Calculated properties

Calculations on Mg3ZnO4 (C2/m) (at 6 GPa) with WC yield a computed electronic band gap of 3.52 eV. Calculations on tetragonal BeCu2GeSe4 (I-42m, #121) with HSE yield a computed electronic band gap of 0.83 eV. With MS-B86bl, we obtain for trigonal SnGe7C4 (P3m1, #156) a computed electronic band gap of 0.00 eV. With HSE12s+SOC, we obtain for cubic Sr3InO (Pm-3m, #221) (lattice parameters set to Ba3InO values) a computed electronic band gap of 0.00 eV.